Q: What does r²SCAN+rVV10//rev-vdW-DF2 give for the decomposition of surface-bound CH3COH to surface-bound CH3CO and hydrogen adatom on Rh(111) (remark: not checked against measurements; the slab's lower magnetic state isn't used)?
A: The energy of reaction with all species adsorbed separately is -0.71 eV.

Task: estimate the RPBE//rev-vdW-DF2 result for the decomposition of surface-bound AlCl3 to surface-bound AlCl2 and chlorine adatom on Mo(111) (remark: this method puts whole depositions too far uphill).
Answer: energy of reaction with all species adsorbed separately -0.15 eV

Task: estimate the r²SCAN+rVV10 result for the reaction Ru(EtCp)2 → C14H17Ru* + H* (by C-H scission; Ru(EtCp)2 = bis(ethylcyclopentadienyl)ruthenium) at a full inhibitor layer of butylamine (bound by BuNH2 → C4H10N* + ½ H2; 2.5 per nm²) on clean (0001) facet of Ru (1.57 nm² surface unit cell) (remark: not checked against measurements).
Answer: reaction energy before product desorption, relative to the separated reactants -0.70 eV

Q: What does rev-vdW-DF2 give for the reaction Ir(acac)* → Ir* + acac* on Ir(111) (acac: acetylacetonate) (remark: this method puts whole depositions too far uphill)?
A: The energy of reaction with all species adsorbed separately is 0.53 eV.

Task: estimate the r²SCAN+rVV10 result for the reaction O-H* + MoF6 → O-MoF5* + HF on methylated a-SiO2 (SiOCH model) with 2.8 Si-CH3 and 1.4 OH per nm² (1.45 nm² surface unit cell) (remark: not checked against measurements; one patch of a glass that a learned potential made; the slab may have a lower form).
Answer: reaction energy before product desorption, relative to the separated reactants -0.57 eV, overall reaction energy, separated reactants to separated products -0.21 eV and energy required to desorb the gaseous product 0.36 eV

Task: estimate the r²SCAN+rVV10 result for the reaction O-H* + Hf(NMe2)4 → O-Hf(NMe2)3* + HNMe2 (first ligand exchange) on TiN(111), with a full layer of O in the places of the next N, and H on one O in three (0.93 nm² cell) (remark: not checked against measurements; other bonds change too).
Answer: reaction energy ΔE, separated reactants → separated products -3.21 eV and energy of the adsorbed products relative to the separated reactants, before desorption -3.06 eV

Task: estimate the ωB97M-V//r²SCAN+rVV10 result for the reaction O-H* + HfCp(NMe2)3 → O-Hf(C5H5)(NMe2)2* + HNMe2 (HfCp(NMe2)3 = (cyclopentadienyl)tris(dimethylamido)hafnium) at a full inhibitor layer of aniline (bound by aniline + OH* → C6H6N* + H2O; 4.2 per nm²) on amorphous HfO2 with 6.7 OH/nm² (1.19 nm² surface unit cell) (remark: not checked against measurements; a spectator ligand has slipped on or left its metal; a surface atom is drawn up, over an unknown barrier; one patch of a glass that a learned potential made).
Answer: reaction energy before product desorption, relative to the separated reactants 0.84 eV

Q: What does optB88-vdW//rev-vdW-DF2 give for W((CH3)3CN)2* → W((CH3)3CN)* + (CH3)3CN* on the W(110) surface (remark: this method puts whole depositions too far uphill; a bond is so stretched that an adsorbate may be little more than its pieces; a ligand is bound by another atom than usual)?
A: The energy of reaction with all species adsorbed separately is -0.46 eV.